{"compound": "TiC", "space_group": "Fm-3m, #225", "system": "Mn substituting for Ti", "method": "RPBE on r2SCAN geometries", "remark": "not checked against measurements", "defect formation energy of dissolved Mn, chemical potentials fixed by bulk Mn and bulk Ti [eV]": 2.42}
{"compound": "FSG (SiOF) with 7 at.% F (modeled as Si36F8O68)", "system": "one HF molecule, at one cell's lowest site, centred 2.61 Å from the nearest atom of the undisturbed glass, closest contact H to O 1.71 Å", "method": "r2SCAN+rVV10", "remark": "not checked against measurements; the glass is a bond-switching model", "insertion energy (from the gas phase, negative when bound) [eV]": -0.49, "ΔZPE of dissolution [eV]": 0.08}
{"compound": "WSi2", "space_group": "I4/mmm, #139", "system": "one B atom captured by the Si monovacancy, B next to 5 Si and 5 W, including the vacancy's formation, B taken from α-rhombohedral B, removed Si referred to the pure element", "method": "PBEsol on rescaled r2SCAN geometries", "remark": "not checked against measurements; vacancy energies converge slowly with the cell's size in this crystal", "E_sol (no ZPE) [eV]": 1.54}
{"compound": "extra Mo atom in organosilicate glass (SiCOH) with CH2 as a quarter of its bridges", "system": "charge 0, mean over cells' lowest sites", "method": "HSE06 on r2SCAN geometries", "remark": "not checked against measurements; the glass is a bond-switching model", "formation energy with μ_Mo set to the energy of an isolated Mo atom [eV]": -0.59}
{"compound": "Si4O5N2 in the amorphous state", "system": "one triplet O2 molecule, at one cell's lowest site, centred 2.97 Å from the nearest atom of the undisturbed glass, closest contact O to O 2.94 Å", "method": "rev-vdW-DF2 on r2SCAN+rVV10 geometries", "remark": "not checked against measurements; a learned potential made the glass; the search can miss sites where the gas takes an electron or reacts", "insertion energy (from the gas phase, negative when bound) [eV]": -0.27}
{"compound": "TaN", "space_group": "P-62m, #189", "system": "one F atom captured by the N monovacancy, F next to 5 Ta, including the vacancy's formation, F taken from HF with release of H2, removed N referred to the pure element", "method": "PBEsol on rescaled r2SCAN geometries", "remark": "not checked against measurements", "E_sol (no ZPE) [eV]": 5.38, "energy of dissolution (r2SCAN ZPVE included) [eV]": 5.32}
{"compound": "amorphous SiCN:H dielectric whose H atomic fraction is 39% (represented by Si36N22C28H54)", "system": "one He atom, at one cell's lowest site, centred 2.29 Å from the nearest atom of the undisturbed glass, closest contact He to H 2.30 Å", "method": "rev-vdW-DF2 on r2SCAN+rVV10 geometries", "remark": "not checked against measurements; the glass is a bond-switching model", "insertion energy (from the gas phase, negative when bound) [eV]": -0.04}
{"compound": "Nb2N", "space_group": "P-31m, #162", "system": "Ru interstitial", "method": "PBEsol on r2SCAN geometries", "remark": "not checked against measurements; a lower, disordered structure isn't counted", "dissolution energy of Ru, referenced to bulk Ru [eV]": 6.07}
{"compound": "Cu", "space_group": "Fm-3m", "system": "interstitial S, most stable site, S next to 6 Cu, S taken from H2S with release of H2", "method": "RPBE on rescaled r2SCAN geometries", "remark": "not checked against measurements", "E_sol (no ZPE) [eV]": 2.79, "energy of dissolution (r2SCAN ZPVE included) [eV]": 2.72}
{"compound": "single Pb impurity in porous organosilicate glass (SiCOH) with methyl groups numbering two-thirds of the Si atoms", "system": "charge +2, Fermi level at mid-gap, mean over cells' lowest sites", "method": "r2SCAN meta-GGA", "remark": "not checked against measurements; the glass is a bond-switching model", "E_sol (ref. bulk Pb) [eV]": 3.55, "formation energy with μ_Pb set to the energy of an isolated Pb atom [eV]": 0.74}
{"compound": "CuAl2", "space_group": "I4/mcm", "system": "Ar trapped at a vacancy of Cu, Ar next to 11 Al and 3 Cu, one Al atom moved from its own site to a site of Cu, including the vacancy's formation, Ar taken from Ar gas, removed Cu referred to the pure element", "method": "RPBE on rescaled r2SCAN geometries", "remark": "not checked against measurements", "E_sol (no ZPE) [eV]": 5.34, "energy of dissolution (r2SCAN ZPVE included) [eV]": 5.37}
{"compound": "Al3O3N in the amorphous state", "system": "one He atom, at one cell's lowest site, centred 2.24 Å from the nearest atom of the undisturbed glass, closest contact He to O 2.32 Å", "method": "PBE0-D3(BJ) on r2SCAN+rVV10 geometries", "remark": "not checked against measurements; a learned potential made the glass", "insertion energy (from the gas phase, negative when bound) [eV]": 0.32}